Computed values

Cu2ZnCdGa2S6 (P1)
functional: PET-OMat-S (machine-learned potential)
V/N: 20 A^3/atom

Nb2TiSe6, point defect Cl(Se) (next to 1 Nb and 2 Ti) in a sheet, 1 out of 18
functional: DFT-HSE06
remark: doubtful: it includes the strain energy of another functional's geometry
substitution energy: -1.6 eV